Computed values

r²SCAN gives an O atom (bonded to 1 In, 1 Ga and 1 Zn; 3.26 Å from the defect) at an O vacancy (charge 0; the missing O was bonded to 3 In and 1 Ga; nearest metals In at 1.7 Å, In at 2.2 Å, Ga at 2.2 Å, In at 2.3 Å and Ga at 3.5 Å) in amorphous InGaZnO4 (remark: not checked against measurements; a learned potential made the glass; it may ionize in a larger cell; with the core hole its sign may differ) an O 1s XPS binding energy shift (initial-state approximation) referenced to the mean of all O sites in the defect-free film of -0.12 eV and an initial-state O 1s core-level binding energy shift relative to the same atom in the defect-free structure of 0.07 eV.